First-principles data

HSE06 run on C40 VSi2 (space group P6222) (remark: not checked against measurements) finished: Fermi surface area summed over both spins = 14.9 Å⁻², mean Fermi velocity = 4.10 ×10⁵ m/s, density of states at the Fermi level = 0.365 states/(eV atom)
HSE06 run on CuAu-type MgIn (remark: not checked against measurements) finished: Fermi surface area summed over both spins = 38.5 Å⁻², mean Fermi velocity = 16.4 ×10⁵ m/s, density of states at the Fermi level = 0.343 states/(eV atom)
RPBE run on Ru2B3 (space group P63/mmc, No. 194) (remark: not checked against measurements) finished: Fermi surface area summed over both spins = 20.4 Å⁻², mean Fermi velocity = 6.67 ×10⁵ m/s, density of states at the Fermi level = 0.205 states/(eV atom)
HSE06 run on NiAs-type CuSn (space group P63/mmc) (remark: not checked against measurements) finished: Fermi surface area summed over both spins = 33.5 Å⁻², mean Fermi velocity = 14.6 ×10⁵ m/s, density of states at the Fermi level = 0.274 states/(eV atom)
RPBE run on gamma′-Cu3Al, with lattice parameters ordered a < b (remark: not checked against measurements) finished: Fermi surface area summed over both spins = 39.4 Å⁻², mean Fermi velocity = 10.0 ×10⁵ m/s, density of states at the Fermi level = 0.343 states/(eV atom)
TASK run on LiRhIn2 (space group Fm-3m) (remark: not checked against measurements) finished: Fermi surface area summed over both spins = 32.3 Å⁻², mean Fermi velocity = 10.7 ×10⁵ m/s, density of states at the Fermi level = 0.325 states/(eV atom)
PBEsol run on Nb (niobium) (remark: not checked against measurements) finished: Fermi surface area summed over both spins = 79.6 Å⁻², mean Fermi velocity = 6.93 ×10⁵ m/s, density of states at the Fermi level = 1.42 states/(eV atom)
RPBE run on δ′-Al3Li (remark: not checked against measurements) finished: Fermi surface area summed over both spins = 37.4 Å⁻², mean Fermi velocity = 12.3 ×10⁵ m/s, density of states at the Fermi level = 0.326 states/(eV atom)